Crystal, Symmetry, Method, Directionally averaged hole effective mass (harmonic mean) [m0]
InGa3Al2N6, C222, mBJ, 0.617